{"compound": "Cd2Sb2O7", "space_group": "Fd-3m", "system": "neutral O vacancy, O-rich", "method": "r²SCAN", "formation energy [eV]": 3.32}
{"compound": "zincblende yttrium nitride", "system": "neutral N vacancy defect, under nitrogen-rich conditions", "method": "r²SCAN", "formation energy [eV]": 4.30}
{"compound": "La5Te5S2", "space_group": "C2/m", "system": "neutral S vacancy, S-rich", "method": "r²SCAN+rVV10", "formation energy [eV]": 5.10}
{"compound": "La6BO6N3", "space_group": "Cmcm", "system": "neutral N vacancy defect, under nitrogen-rich conditions", "method": "r²SCAN", "formation energy [eV]": 3.03}
{"compound": "Dy2InTe", "space_group": "Cmcm", "system": "neutral In vacancy defect, under indium-rich conditions", "method": "r²SCAN", "formation energy [eV]": 2.63}
{"compound": "CuGeAsSe", "space_group": "R3m", "system": "neutral Se vacancy defect, under selenium-rich conditions", "method": "r²SCAN", "formation energy [eV]": 1.80}
{"compound": "SrPdCd4", "space_group": "Cmcm", "system": "neutral Cd vacancy, Cd-rich", "method": "r²SCAN", "formation energy [eV]": 0.75}
{"compound": "AuBiSb", "space_group": "C2", "system": "neutral Bi vacancy defect, under bismuth-rich conditions", "method": "r²SCAN+rVV10", "formation energy [eV]": 0.82}
{"compound": "Y6GaSe2S3", "space_group": "C2/m", "system": "neutral Ga vacancy, Ga-rich", "method": "r²SCAN+rVV10", "formation energy [eV]": 2.26}
{"compound": "Sr2MgTeO6", "space_group": "C2/m", "system": "neutral O vacancy, O-rich", "method": "r²SCAN", "formation energy [eV]": 3.79}
{"compound": "Cu2ZnSiTe3S", "space_group": "Cm", "system": "neutral Zn vacancy defect, under zinc-rich conditions", "method": "r²SCAN", "formation energy [eV]": 1.02}
{"compound": "MgIn2Te4 (magnesium indium telluride)", "space_group": "I-4", "system": "neutral Mg vacancy defect, under magnesium-rich conditions", "method": "r²SCAN", "formation energy [eV]": 3.69}